reduced-density amorphous InGaZnO₄ (ρ = 5.53 g cm⁻³), O atom (bonded to 1 In, 1 Ga and 1 Zn; 2.71 Å from the defect) at an O vacancy (charge 0; the missing O was bonded to 1 In, 2 Ga and 1 Zn; nearest metals Zn at 1.5 Å, Ga at 1.7 Å, Ga at 2.3 Å, In at 2.4 Å and Ga at 3.7 Å) | DFT (r2SCAN) (remark: not checked against measurements; a learned potential made the glass; with the core hole its sign may differ) | O 1s binding energy shift without final-state effects, relative to the O average in the defect-free film: 0.04 eV | initial-state O 1s core-level shift (CLS) from the same atom's binding energy in the pristine structure: 0.16 eV
substitutional F impurity at a lattice site 3.7 Å beneath the (110) surface of Cu | BEEF-vdW on rescaled rev-vdW-DF2 geometries (remark: the same calculation in rev-vdW-DF2 missed its lab check on pure metals) | energy to replace one copper atom with fluorine, referred to gaseous HF less half a molecule of H₂ and to solid copper: 1.70 eV
h-boron nitride, pair made of B on the N site and a H interstitial, experimental lattice parameters, charge state -1, Cs symmetry | hybrid DFT (HSE06) | shortest B–H bond length at the defect: 1.213 angstrom
amorphous Si3N4 with 4.3 NH2 and 4.3 NH per nm², reaction N-H* + Hf(NMe2)4 → N-Hf(NMe2)3* + HNMe2 (Hf(NMe2)4 = tetrakis(dimethylamido)hafnium) at a full inhibitor layer of butanoic acid (bound by nPrCOOH + NH2* → C4H7O2* + NH3; 4.3 per nm²), less one molecule per cell,, 1.16 nm² cell | rev-vdW-DF2//r2SCAN+rVV10 (remark: not checked against measurements; its edge-sharing tetrahedra may be unusually reactive; one patch of a glass that a learned potential made; the separated products may be too high; the slab has a lower form) | reaction energy from the separated reactants to the separated products: 1.25 eV